Simulation summary

- PtNi₃Sn₂Si₂ (space group Pm, no. 6): DFT (PBE) mean distance from the Sn site to its 8 nearest neighbours 2.782 Å